First-principles data

diamond cubic Si, Al_i, Td configuration in charge state +1 / RPBE at r²SCAN's lattice / mean Al–Si distance over 4 neighbors of the defect Al atom in a 64-site cell with one k-point 2.486 angstrom